{"formula": "Ag2HgGeSe3Te", "sg": "Cm", "case": "(010) surface, 12.6 Å film", "xc": "MS0", "ionization potential [eV]": 5.72}
{"formula": "Ruddlesden-Popper Ba₂SnO₄", "case": "titanium replacing tin (Ti_Sn), 1 in 5", "xc": "GGA-PBEsol", "substitution energy [eV]": -4.45}
{"formula": "Mn₃Ga₂Al", "sg": "Cmmm, No. 65", "xc": "PET-OMat-S (machine-learned potential)", "lowest optical phonon at the zone centre (negative if imaginary) [cm⁻¹]": 147.8}
{"formula": "Sn₅Ge₇", "sg": "Cm, No. 8", "xc": "HSE", "density of states within about 0.4 eV of the Fermi level [states/eV per atom]": 0.038}
{"formula": "Hf₆C₃N₂O", "sg": "P1̄, No. 2", "case": "neutral hafnium vacancy (V_Hf) (next to 3 C and 3 N), 36-atom cell", "xc": "BEEF-vdW", "density of states within about 0.4 eV of the Fermi level [states/eV per atom]": 0.212}
{"formula": "Sc₄InSnC₂", "sg": "P6̄m2, No. 187", "case": "(112̄0)-oriented surface, 5.0 Å film", "xc": "GGA-PBEsol", "work function [eV]": 3.37}
{"formula": "IrCo₇Si₈", "sg": "R3, No. 146", "xc": "HSE", "density of states within about 0.4 eV of the Fermi level [states/eV per atom]": 0.235}
{"formula": "Ta3W2Mo", "sg": "P3m1", "case": "(11-20) surface, 6.8 Å film", "xc": "HSE", "remark": "doubtful", "density of states within about 0.2 eV of the Fermi level [states/eV per atom]": 0.773}
{"formula": "In₅Ga₃P₃As₅", "sg": "Pmm2, No. 25", "xc": "r²SCAN", "lattice constant a [Å]": 4.143, "lattice constant b [Å]": 8.274, "lattice constant c [Å]": 11.78}
{"formula": "BaMg₄GeSi₂", "sg": "P4/mmm, No. 123", "case": "neutral barium vacancy (V_Ba), 32-atom cell", "xc": "mBEEF", "density of states within about 0.4 eV of the Fermi level [states/eV per atom]": 0.222}
{"formula": "NaO", "sg": "P6₃/mmc, No. 194", "case": "nitrogen replacing oxygen (N_O), 1 in 16", "xc": "optB88-vdW", "remark": "doubtful: it includes the strain energy of another functional's geometry", "substitution energy [eV]": 3.51}
{"formula": "Heusler ErPd₂In", "xc": "HSE", "density of states within about 0.2 eV of the Fermi level [states/eV per atom]": 0.400, "spin polarisation near the Fermi level [%]": -0.83, "largest spin moment on one atom [μB]": 3.035}